Calculated properties

## V5Cs2O13 [I4mm], neutral Ne in an interstitial position, 40-atom cell
PBEsol+DMFT results
largest local d moment surviving at long times in the paramagnet: 0.843 μB
maximum instantaneous local moment of a d shell: 1.615 μB

## La2Se2HF [P-6m2], substitutional Sc on the La site (next to 3 H), 1 in 8
DFT-r2SCAN results
cell parameter a: 4.136 Å
lattice parameter c: 8.108 Å
mean dopant–neighbour distance over the 3 closest atoms: 2.119 Å
relative variation of the volume per atom: -2.688 %